orthorhombic LiMgIn2Br5 in Cmc21
functional: r2SCAN+rVV10
In 5s PDOS per atom integrated over occupied states: 1.9
centre of gravity of the occupied In 5s states with respect to the top of the valence band: -2.75 eV
In 5p PDOS per atom integrated over occupied states: 0.9
Br 4p PDOS per atom integrated over occupied states: 5.6
centre of gravity of the occupied Br 4p states with respect to the top of the valence band: -3.04 eV

tetragonal Cr2MnCo in P4mm
functional: r2SCAN
Cr 3d PDOS per atom integrated over occupied states: 5.1
E_F-referenced center of mass of the occupied Cr 3d partial DOS: -2.18 eV
Mn 3d PDOS per atom integrated over occupied states: 5.7
E_F-referenced center of mass of the occupied Mn 3d partial DOS: -2.60 eV
Co 3d PDOS per atom integrated over occupied states: 7.8
E_F-referenced center of mass of the occupied Co 3d partial DOS: -2.03 eV

MnRu6Al5 in Cmmm
functional: r2SCAN
Mn 3d PDOS per atom integrated over occupied states: 5.5
E_F-referenced center of mass of the occupied Mn 3d partial DOS: -2.61 eV
Ru 4d PDOS per atom integrated over occupied states: 7.6
E_F-referenced center of mass of the occupied Ru 4d partial DOS: -2.23 eV
Al 3p PDOS per atom integrated over occupied states: 2.0
E_F-referenced center of mass of the occupied Al 3p partial DOS: -3.61 eV

LaMnZn11 in C2/m
functional: r2SCAN
Zn 3d PDOS per atom integrated over occupied states: 10
E_F-referenced center of mass of the occupied Zn 3d partial DOS: -7.66 eV

monoclinic Ag3PS3 in P21/c
functional: r2SCAN
Ag 4d PDOS per atom integrated over occupied states: 9.8
centre of gravity of the occupied Ag 4d states with respect to the top of the valence band: -3.55 eV
P 3p PDOS per atom integrated over occupied states: 2.9
S 3p PDOS per atom integrated over occupied states: 4.7
centre of gravity of the occupied S 3p states with respect to the top of the valence band: -3.20 eV

monoclinic Sr3RhCu in P21/m
functional: r2SCAN
Rh 4d PDOS per atom integrated over occupied states: 9.1
E_F-referenced center of mass of the occupied Rh 4d partial DOS: -1.52 eV
Cu 3d PDOS per atom integrated over occupied states: 9.9
E_F-referenced center of mass of the occupied Cu 3d partial DOS: -2.72 eV

HfGeAs in P4/nmm
functional: r2SCAN
Hf 5d PDOS per atom integrated over occupied states: 3.1
Ge 4s PDOS per atom integrated over occupied states: 1.3
E_F-referenced center of mass of the occupied Ge 4s partial DOS: -8.71 eV
Ge 4p PDOS per atom integrated over occupied states: 2.8
As 4s PDOS per atom integrated over occupied states: 1.6
E_F-referenced center of mass of the occupied As 4s partial DOS: -10.72 eV

tetragonal MgCu6Ge2 in P4/mmm
functional: r2SCAN
Cu 3d PDOS per atom integrated over occupied states: 9.8
E_F-referenced center of mass of the occupied Cu 3d partial DOS: -3.24 eV
Ge 4s PDOS per atom integrated over occupied states: 1.5
E_F-referenced center of mass of the occupied Ge 4s partial DOS: -9.32 eV
Ge 4p PDOS per atom integrated over occupied states: 3.6
E_F-referenced center of mass of the occupied Ge 4p partial DOS: -3.79 eV

La4Si3 in I-43d
functional: r2SCAN
La 5d PDOS per atom integrated over occupied states: 2.0
E_F-referenced center of mass of the occupied La 5d partial DOS: -1.91 eV
La 4f PDOS per atom integrated over occupied states: 0.1
E_F-referenced center of mass of the occupied La 4f partial DOS: -1.12 eV
Si 3p PDOS per atom integrated over occupied states: 3.0
E_F-referenced center of mass of the occupied Si 3p partial DOS: -1.41 eV

tetragonal Mg2Pt5CuB2 in P4/mbm
functional: r2SCAN
Pt 5d PDOS per atom integrated over occupied states: 9.0
E_F-referenced center of mass of the occupied Pt 5d partial DOS: -4.28 eV
Cu 3d PDOS per atom integrated over occupied states: 9.7
E_F-referenced center of mass of the occupied Cu 3d partial DOS: -2.81 eV
B 2p PDOS per atom integrated over occupied states: 2.7
E_F-referenced center of mass of the occupied B 2p partial DOS: -5.52 eV

orthorhombic Pt2AuIn in Pmmm
functional: r2SCAN
In 5p PDOS per atom integrated over occupied states: 2.2
E_F-referenced center of mass of the occupied In 5p partial DOS: -4.73 eV

orthorhombic Mn2PdAu in Pmmm
functional: r2SCAN
Mn 3d PDOS per atom integrated over occupied states: 5.5
E_F-referenced center of mass of the occupied Mn 3d partial DOS: -3.31 eV
Pd 4d PDOS per atom integrated over occupied states: 9.4
E_F-referenced center of mass of the occupied Pd 4d partial DOS: -3.37 eV
Au 5d PDOS per atom integrated over occupied states: 9.7
E_F-referenced center of mass of the occupied Au 5d partial DOS: -5.19 eV